First-principles data

Q: What does r²SCAN give for iron(II) diphosphate (C2/m)?
A: The average distance between Fe and its 6 nearest neighbours is 2.143 Å.

Q: What does PBEsol give for Li2FeCoO4 (lithium iron cobalt oxide) (Imm2)?
A: The average distance between Fe and its 6 nearest neighbours is 1.920 Å.